Within HSE06, ScZn2Al (P4/mmm) (on the lattice of ScZn2Ga) is found to have a calculated VBM–CBM gap of 0.00 eV.